First-principles data

According to r²SCAN, dolomite C2CaMgO6 in #148 has a me* of 2.00 m_e.